At the G0W0 with the Wannier-Mott model (from r²SCAN) level, Rb2Sn2O3 (#199) shows a lowest direct exciton energy (G0W0+BSE) of 2.72 eV.
According to G0W0 with the Bethe-Salpeter equation (from r²SCAN), Li2(ClO2)(ClO4) (#31) has a lowest direct exciton energy (G0W0+BSE) of 4.18 eV and a calculated exciton binding energy Eb accounted for in the optical band gap of 3.49 eV.
At the G0W0 with the Wannier-Mott model (from r²SCAN) level, LaNb2VO6 (Amm2) shows a lowest direct exciton energy (G0W0+BSE) of 1.63 eV.
According to G0W0 with the Wannier-Mott model (from r²SCAN), double perovskite Cs2AgInBr6 (#225) has a lowest direct exciton energy (G0W0+BSE) of 1.66 eV.
At the G0W0 with the Bethe-Salpeter equation (from r²SCAN) level, YAl(BO3)2 (#148) shows a lowest direct exciton energy (G0W0+BSE) of 7.52 eV and a calculated exciton binding energy Eb accounted for in the optical band gap of 1.41 eV.
According to G0W0 with the Bethe-Salpeter equation (from r²SCAN), beta-B2O3 (#36) has a lowest direct exciton energy (G0W0+BSE) of 11.24 eV and a calculated exciton binding energy Eb accounted for in the optical band gap of 1.12 eV.
At the G0W0 with the Bethe-Salpeter equation (from r²SCAN) level, Ba4CaS5 (#166) shows a lowest direct exciton energy (G0W0+BSE) of 3.72 eV and a calculated exciton binding energy Eb accounted for in the optical band gap of 0.34 eV.
At the G0W0 with the Bethe-Salpeter equation (from r²SCAN) level, Rb2Ac2SeS3 (#156) shows a lowest direct exciton energy (G0W0+BSE) of 3.96 eV and a calculated exciton binding energy Eb accounted for in the optical band gap of 0.50 eV.
At the G0W0 with the Bethe-Salpeter equation (from r²SCAN) level, Sr2BN2Cl (#62) shows a lowest direct exciton energy (G0W0+BSE) of 4.29 eV and a calculated exciton binding energy Eb accounted for in the optical band gap of 0.60 eV.
At the G0W0 with the Bethe-Salpeter equation (from r²SCAN) level, anhydrite (CaSO4) (#63) shows a lowest direct exciton energy (G0W0+BSE) of 9.01 eV and a calculated exciton binding energy Eb accounted for in the optical band gap of 1.22 eV.
At the G0W0 with the Bethe-Salpeter equation (from r²SCAN) level, Ca2ZrSi4O12 (#11) shows a lowest direct exciton energy (G0W0+BSE) of 6.78 eV and a calculated exciton binding energy Eb accounted for in the optical band gap of 1.49 eV.
According to G0W0 with the Wannier-Mott model (from r²SCAN), LiGaS2 (#33) has a lowest direct exciton energy (G0W0+BSE) of 4.79 eV.
According to G0W0 with the Bethe-Salpeter equation (from r²SCAN), cubic perovskite KMgBr3 has a lowest direct exciton energy (G0W0+BSE) of 5.84 eV and a calculated exciton binding energy Eb accounted for in the optical band gap of 0.50 eV.
According to G0W0 with the Bethe-Salpeter equation (from r²SCAN), SrZn(CN2)2 (I-42d) has a lowest direct exciton energy (G0W0+BSE) of 5.40 eV and a calculated exciton binding energy Eb accounted for in the optical band gap of 0.98 eV.
According to G0W0 with the Bethe-Salpeter equation (from r²SCAN), hexagonal perovskite RbMgH3 (P63/mmc) has a lowest direct exciton energy (G0W0+BSE) of 5.13 eV and a calculated exciton binding energy Eb accounted for in the optical band gap of 0.52 eV.
According to G0W0 with the Wannier-Mott model (from r²SCAN), Li4SrP2 (#166) has a lowest direct exciton energy (G0W0+BSE) of 2.86 eV.